At the rev-vdW-DF2 level, Co substituted for one N atom 2.1 Å below the TiN(100) surface (remark: a lower state may have been missed; a lower magnetic state may have been missed) shows a h_Co above the clean-surface top atomic plane of -1.96 Å, a Δr(Co) relative to the lattice site of 0.18 Å, a distance from the cobalt atom to its nearest titanium neighbor of 2.15 Å, a net charge on cobalt (Bader partitioning) of -1.23 e, a slab magnetic moment change of 0.0 μ_B and a maximum host-atom displacement of 0.36 Å.